amorphous SiO2 with 4.1 OH/nm², reaction O-H* + MoO2Cl2 → O-MoO2Cl* + HCl at a full inhibitor layer of butyltrihydroxysilane (bound by Si(nBu)(OH)3 + H* → SiC4H11O2* + H2O; 2.8 per nm²), less one molecule per cell,, 1.45 nm² cell, gas at 10 Pa by transition-state theory on rev-vdW-DF2//r2SCAN+rVV10 (remark: not checked against measurements; one patch of a glass that a learned potential made; the slab has a lower form; with estimated vibrations) -> Arrhenius parameter Ea for the rate constant from the adsorbed state at 400 °C 0.42 eV, log10 of the rate constant from the adsorbed state in s⁻¹ at 400 °C 10.1, log10 of the backward rate constant (s⁻¹) at 400 °C 9.6, decadic logarithm of the reaction probability per incident molecule at 400 °C -2.6